DFT results

Mn5O6(P2O7) [P-1, no. 2] | DFT (r2SCAN) | magnetic moment 0.0 Bohr magnetons per atom
Na3Sr2TaO6 [C2/m, no. 12] | hybrid DFT (HSE06) | V/N 14 Å³ per atom
HgTi2N2Cl4 [P2_1/c, no. 14] | hybrid DFT (HSE06) | theoretical energy band gap 1.6 eV
Se6Br2 [C2] | r²SCAN+rVV10 | V/N 30 Å³ per atom
Ca2PbO3 [P2_1/m, no. 11] | r²SCAN+rVV10 | V/N 15 Å³ per atom
Cs2NiPdF6 [Fm-3m, no. 225] | r²SCAN+U | theoretical smallest direct band-gap energy Eg,dir 2.17 eV
RbAl2TaTe6 [P1, no. 1] | hybrid DFT (HSE06) | theoretical energy band gap 1.5 eV
LaIr3 [R-3m, no. 166] | DFT (r2SCAN) | bulk modulus B0 197 GPa